First-principles data

Crystal; Space group; Case; Functional; Theoretical band gap E_g [eV]
Mg1 Te2 Zr1; P63/mmc; -; HSE06; 0.49
Sr4 Zn1; I4/mmm; +1.2% equibiaxial strain in (100); r2SCAN; 0.00